At the HSEsol level, euclase (AlBeHO5Si) shows a calculated least direct gap of 7.68 eV. At the revTPSS level, CuSO4 (space group Pnma) shows a calculated least direct gap of 0.83 eV. According to HSE, B1 sodium hydride has a calculated least direct gap of 5.77 eV. According to HSE, K2Mn(SO4)2·2H2O (space group No. 2) (on the r2SCAN+U structure) has a calculated least direct gap of 6.08 eV.